First-principles data

A (10-10) film of CaSn2 (about 12 Å thick, with Ga for the outermost Sn) was studied in LDA, where its work function Φ equals 4.21 eV.
Within RPA@r2SCAN, Pd$_4$TiV (C2/m) is found to have a ΔE$_{mix}$ vs. Immm VPd$_2$ and Immm TiPd$_2$ of -10.28 meV per atom.
Within MS1, CaCo$_2$Sn$_2$ (I4/mmm) is found to have a density of states N(E) averaged over approximately E$_F$ ± 0.2 eV of 0.378 states/eV per atom.
A neutral Zr-on-Hf antisite in Hf2Zr5NbN8 (P2/m) (32-atom cell, from the pure elements) was studied in r2SCAN+D3(BJ) (remark: doubtful: it includes the strain energy of another functional's geometry), where its formation energy equals -0.13 eV.
Within optB88-vdW, Ba$_3$In$_4$P$_4$Sr (I4mm) (remark: doubtful: it includes the strain energy of another functional's geometry) is found to have a ΔE$_{mix}$ vs. P4/nmm SrInP and P4/nmm BaInP of 10.76 meV per atom.
a (110)-oriented Bi$_2$MgSr$_2$ surface (Cmc2$_1$) (film 4.7 angstroms in thickness) was studied in r2SCAN+D3(BJ)-ATM, where its surface energy per unit area equals 0.69 J/m2.
A (001) film of Fe2AgS3 (about 11 Å thick, with Se for the outermost S) was studied in GGA-PBEsol (remark: doubtful), where its density of states N(E) averaged over approximately E$_F$ ± 0.2 eV equals 0.704 states/eV per atom, its spin polarisation in the vicinity of the Fermi level equals -0.35 % and its maximum local spin moment equals 2.276 μB.
The neutral V$_{Zn}$ defect (site 5 of 6) in MgO$_7$Zn$_6$ (R3m) (pure-element reservoirs, 42-atom supercell) was studied in HSE06 (remark: doubtful: it includes the strain energy of another functional's geometry), where its formation energy equals 7.16 eV.